Computed values

Formula & Case & Theory & Remark & Q_Bader of Mo (ground state) [e] & Bader charge on core-ionised Mo, counting the hole's positive charge [e] & Spread of initial-state Mo 3d5/2 binding-energy shifts over like sites (maximum minus minimum) [eV] \\
\hline
adsorbate-free Mo (110) facet & surface Mo atom (bonded to 10 Mo, and to 2 C and Ni of the adsorbate; 0.2 Å above the adsorbate-free surface's top heavy atom; one of 3 alike) beside intact adsorbed NiCp2, θ = 0.89 nm⁻² & r2SCAN on r2SCAN+rVV10 geometries & partly dissociated, with a bond stretched by over 18%; at best metastable, as a reacted form is lower & 0.32 & -0.13 & 0.09 \\